DFT results

## Pa₂MnMgO₈ (space group C2, monoclinic)
r²SCAN results
mean Bader basin volume (Mg): 4.7 Å³
mean Bader basin volume (Mn): 7.1 Å³
mean Bader basin volume (Pa): 14.8 Å³
mean Bader basin volume (O): 12.3 Å³

## WMo3 (space group Cmmm)
r²SCAN results
shear modulus: 136 GPa
Young's modulus: 352 GPa
Poisson ratio: 0.29
density: 12.5 g/cm³
hydrostatic bulk modulus: 284 GPa
universal anisotropy index: 0.16

## ScZrMnSi2 (space group C2/m)
r²SCAN results
bulk modulus: 119 GPa

## Ga₃Pt₄Ba₂Si (space group P-4m2, tetragonal)
r²SCAN results
width of hyperbolic range: 0.00 eV
mean interband ε2 from 800 to 2500 nm: 36

## MoCu₂Se₄ (space group P-42m, tetragonal)
r2SCAN+rVV10 shifted to the HSE06 gap results
refractive index at 589 nm (across c): 3.78
refractive index at 589 nm (along c): 3.37

## BaSbO₂F (space group Cmcm, orthorhombic)
r²SCAN results
calculated band gap: 3.30 eV

## In₄Sr₃Ba₂ (space group P-3m1, trigonal)
r²SCAN results
energy of formation: -0.46 eV/atom

## Sn₃MnLi₂O₈ (space group R-3m, rhombohedral)
r2SCAN+U shifted to the HSE06 gap results
refractive index at long wavelengths: 1.83
electronic permittivity: 3.37
refractive index at 589 nm: 1.87
birefringence at long wavelengths: 0.024
birefringence at 589 nm: 0.023
onset of direct absorption at 1 per μm: 4.61 eV

## Sc₄SnC₂Bi (space group P-6m2, hexagonal)
r²SCAN results
quadrupole coupling size (Bi): 818 MHz
highest NQR line (Bi): 136 MHz

## AmKSiS₄ (space group P2₁, monoclinic)
r2SCAN+rVV10 results
volume: 24.9 Å³/atom

## Ga₂Co₃Gd (space group P6/mmm, hexagonal)
r²SCAN results
field gradient Vzz (Ga): -9.75 ×10²¹ V/m²
field gradient's asymmetry (Ga): 0.72
quadrupole coupling size (Ga): 40.3 MHz
highest NQR line (Ga): 21.8 MHz

## ordered Sr₀.₄Ca₀.₆GaSi (space group P-6m2, hexagonal)
r²SCAN results
mean Bader basin volume (Sr): 20.0 Å³
mean Bader basin volume (Ca): 14.4 Å³
mean Bader basin volume (Ga): 23.1 Å³
mean Bader basin volume (Si): 27.5 Å³

## La₆CN₂ (space group C2/m, monoclinic)
r2SCAN+rVV10 results
states at the Fermi level: 0.53 per eV per atom

## MoCaSr₂O₆ (space group Pmmn, orthorhombic)
r2SCAN shifted to the HSE06 gap results
refractive index at long wavelengths: 2.08
electronic permittivity: 4.33
refractive index at 589 nm: 2.16
birefringence at long wavelengths: 0.029
birefringence at 589 nm: 0.037
Abbe number: 18

## TcKCsI₆ (space group P312, trigonal)
r2SCAN+rVV10 shifted to the HSE06 gap results
refractive index at 589 nm (across c): 2.32
refractive index at 589 nm (along c): 2.51

## Pu₃CrRb₂O₁₂ (space group C2/m, monoclinic)
r²SCAN results
energy of formation: -2.47 eV/atom

## Ba3Rh2O7 (space group I4/mmm)
r²SCAN results
electrons per atom (filled shells, Ba 5p): 5.9
band centre from the Fermi level (filled shells, Ba 5p): -11.41 eV
electrons per atom (filled shells, Rh 4d): 7.0
band centre from the Fermi level (filled shells, Rh 4d): -3.64 eV
electrons per atom (filled shells, O 2p): 5.1
band centre from the Fermi level (filled shells, O 2p): -3.11 eV

## K₈As₂Te (space group Immm, orthorhombic)
r2SCAN+rVV10 results
electron density of states mass: 0.21 m_e
effective density of conduction states at 300 K: 2.4e+18 per cm³
distance to the next conduction band: 1.03 eV
hole mass: 4.8 m_e
hole density of states mass: 13 m_e
effective density of valence states at 300 K: 1.1e+21 per cm³

## NiCaTl₂F₆ (space group Fm-3m, cubic)
r2SCAN+U results
energy of formation: -2.74 eV/atom

## CdTc2O8 (space group P-3m1)
r2SCAN+rVV10 shifted to the HSE06 gap results
refractive index at 589 nm (across c): 2.18
refractive index at 589 nm (along c): 2.17

## Rh₂Fe₃ (space group R-3m, rhombohedral)
r²SCAN results
magnetisation: 2.01 T
spin polarisation at Fermi level: -50 %
expt.: Fe0.6Rh0.4 (alloy): saturation moment per atom 2.26 μB (0 K)

## Fe₃Ta₂Ge (space group P6₃/mmc, hexagonal)
r²SCAN results
volume: 13.6 Å³/atom

## GaRh₂Mg₃Y₃ (space group P-62m, hexagonal)
r²SCAN results
mean Bader basin volume (Y): 17.1 Å³
mean Bader basin volume (Mg): 7.5 Å³
mean Bader basin volume (Rh): 38.0 Å³
mean Bader basin volume (Ga): 40.8 Å³

## Ga₄Pd₂Mg₃ (space group C2/m, monoclinic)
r²SCAN results
interband ε2 (0.5 eV): 80
interband ε2 (0.75 eV): 54
interband ε2 (1 eV): 39
interband ε2 (1.25 eV): 35
interband ε2 (1.5 eV): 26
interband ε2 (2 eV): 24

## Cr₂Na₂O₇ (space group P-1, triclinic)
r²SCAN results
bulk over shear modulus: 2.12
longitudinal sound speed: 3.75 km/s
transverse sound speed: 2.02 km/s
mean sound speed: 2.25 km/s
Debye temperature: 277 K
minimum lattice thermal conductivity: 0.74 W/(m K)

## Au₃NiY₂ (space group Pmm2, orthorhombic)
r²SCAN results
width of hyperbolic range: 0.00 eV
mean interband ε2 from 800 to 2500 nm: 27

## Ir₃RuLa₂Sb₄ (space group P-4m2, tetragonal)
r²SCAN results
reflectance (450 nm): 39 %
reflectance (550 nm): 47 %
reflectance (633 nm): 48 %
reflectance (650 nm): 48 %

## AgPdAuF6 (space group P42nm)
r²SCAN results
gap slope with pressure: -9.4 meV/GPa
calculated gap slope with log volume: 0.57 eV
calculated least direct gap slope with log volume: 0.73 eV
hydrostatic bulk modulus: 60.6 GPa

## Nb4Pt5Ge5 (space group I-4)
r²SCAN results
electron mass (in the ab plane): 0.76 m_e
electron mass (along c): 0.30 m_e

## Bi₂NiMg₄ (space group I4/mcm, tetragonal)
r²SCAN results
absorption of a small sphere in water (400 to 700 nm): 16 μm²/μm³
absorption of a small sphere in water (700 to 1350 nm): 4.1 μm²/μm³

## Na2NpCl6 (space group P42/mnm)
r2SCAN+rVV10 results
energy above hull: 0.0 meV/atom
cohesive energy: 3.86 eV/atom
density: 3.32 g/cm³
formation energy with spin-orbit coupling: -2.188 eV/atom

## TiNi₂Na₂S₄ (space group C2/m, monoclinic)
r²SCAN results
field gradient Vzz (Na): -0.45 ×10²¹ V/m²
field gradient's asymmetry (Na): 0.28
quadrupole coupling size (Na): 1.13 MHz
highest NQR line (Na): 0.571 MHz
field gradient Vzz (Ni): 3.34 ×10²¹ V/m²
field gradient's asymmetry (Ni): 0.69